First-principles data

| compound | system | method | remark | result |
|---|---|---|---|---|
| interstitial B in amorphous Ta50C25N25 | relaxation started from the biggest holes in the network, averaged over sites | PBEsol on r²SCAN geometries | the same calculation in r2SCAN missed its lab check; a learned potential made the glass; single hops understate the barrier to diffusion | smallest single-jump activation barrier 1.06 eV; saddle-point energy of the lowest-barrier hop relative to bulk B 0.79 eV |
| interstitial Hf in amorphous Hf41Si11N48 | relaxation started from the biggest holes in the network, averaged over sites | PBEsol on r²SCAN geometries | the same calculation in r2SCAN missed its lab check; a learned potential made the glass; some hops don't start from their lowest state; single hops understate the barrier to diffusion | smallest single-jump activation barrier 1.17 eV; saddle-point energy of the lowest-barrier hop relative to bulk Hf 0.83 eV |
| interstitial Na in amorphous Ti38B25N37 | relaxation started from the biggest holes in the network, averaged over sites | RPBE on r²SCAN geometries | the same calculation in r2SCAN missed its lab check; a learned potential made the glass; other atoms move most in some hops; single hops understate the barrier to diffusion | smallest single-jump activation barrier 1.88 eV; saddle-point energy of the lowest-barrier hop relative to bulk Na 2.53 eV |
| interstitial Y in amorphous Ni50Ta50 | relaxation started from the biggest holes in the network, averaged over sites | PBEsol on r²SCAN geometries | the same calculation in r2SCAN missed its lab check; a learned potential made the glass; other atoms move most in some hops; single hops understate the barrier to diffusion | smallest single-jump activation barrier 1.89 eV |
| an extra W atom in amorphous Ni50Zr50 | relaxed from the largest voids, mean over sites | RPBE on r²SCAN geometries | the same calculation in r2SCAN missed its lab check; a learned potential made the glass; single hops understate the barrier to diffusion | smallest single-jump activation barrier 1.13 eV |
| interstitial Be in amorphous Ta50Si20N30 | relaxation started from the biggest holes in the network, averaged over sites | RPBE on r²SCAN geometries | the same calculation in r2SCAN missed its lab check; a learned potential made the glass; single hops understate the barrier to diffusion | smallest single-jump activation barrier 0.87 eV; saddle-point energy of the lowest-barrier hop relative to bulk Be 1.08 eV |
| interstitial Y in amorphous WSi2 | relaxation started from the biggest holes in the network, averaged over sites | PBEsol on r²SCAN geometries | the same calculation in r2SCAN missed its lab check; a learned potential made the glass; other atoms move most in some hops; single hops understate the barrier to diffusion | smallest single-jump activation barrier 1.70 eV; saddle-point energy of the lowest-barrier hop relative to bulk Y 0.36 eV |
| interstitial La in amorphous W36Si14N50 | relaxation started from the biggest holes in the network, averaged over sites | PBEsol on r²SCAN geometries | the same calculation in r2SCAN missed its lab check; a learned potential made the glass; the glass settled further at some sites; single hops understate the barrier to diffusion | smallest single-jump activation barrier 2.48 eV; saddle-point energy of the lowest-barrier hop relative to bulk La -0.40 eV |
| interstitial La in amorphous NbN | relaxation started from the biggest holes in the network, averaged over sites | PBEsol on r²SCAN geometries | the same calculation in r2SCAN missed its lab check; a learned potential made the glass; other atoms move most in some hops; single hops understate the barrier to diffusion | smallest single-jump activation barrier 1.84 eV |
| interstitial Pd in amorphous Ti42Si8N50 | relaxation started from the biggest holes in the network, averaged over sites | RPBE on r²SCAN geometries | the same calculation in r2SCAN missed its lab check; a learned potential made the glass; the glass settled further at some sites; single hops understate the barrier to diffusion | smallest single-jump activation barrier 1.41 eV |
| an extra Hf atom in amorphous Ru50Ti50 | relaxed from the largest voids, mean over sites | r²SCAN | this method missed its lab check; a learned potential made the glass; single hops understate the barrier to diffusion | smallest single-jump activation barrier 1.30 eV |
| interstitial Pt in amorphous Ru37Ta37N26 | relaxation started from the biggest holes in the network, averaged over sites | r²SCAN | this method missed its lab check; a learned potential made the glass; single hops understate the barrier to diffusion | smallest single-jump activation barrier 1.80 eV; saddle-point energy of the lowest-barrier hop relative to bulk Pt 2.05 eV |
| interstitial Bi in amorphous Ru50Zr50 | relaxation started from the biggest holes in the network, averaged over sites | RPBE on r²SCAN geometries | the same calculation in r2SCAN missed its lab check; a learned potential made the glass; single hops understate the barrier to diffusion | smallest single-jump activation barrier 1.21 eV |
| interstitial Li in amorphous Ta40W35Si25 | relaxation started from the biggest holes in the network, averaged over sites | r²SCAN | this method missed its lab check; a learned potential made the glass; other atoms move most in some hops; the glass settled further at some sites; single hops understate the barrier to diffusion | smallest single-jump activation barrier 1.12 eV; saddle-point energy of the lowest-barrier hop relative to bulk Li 1.98 eV |
| interstitial Sb in amorphous MoN | relaxation started from the biggest holes in the network, averaged over sites | r²SCAN | this method missed its lab check; a learned potential made the glass; some hops end in hardly any well; single hops understate the barrier to diffusion | smallest single-jump activation barrier 2.24 eV |
| interstitial Li in amorphous TiSi | relaxation started from the biggest holes in the network, averaged over sites | PBEsol on r²SCAN geometries | the same calculation in r2SCAN missed its lab check; a learned potential made the glass; single hops understate the barrier to diffusion | smallest single-jump activation barrier 1.21 eV; saddle-point energy of the lowest-barrier hop relative to bulk Li 1.72 eV |